the aqueous reaction HF + GeCl2(OH)(OGeH3) → GeH3(OH) + GeFCl2(OH) (undissociated molecules at 1 mol/L in pure water, no explicit solvent) was studied in DLPNO-CCSD(T)/CBS//B3LYP-D4 plus ωB97M-V/SMD solvation (remark: checked against only a few measurements; the continuum hydrates HF too weakly), where its ΔG of reaction (25 °C) equals -4.8 kJ mol⁻¹.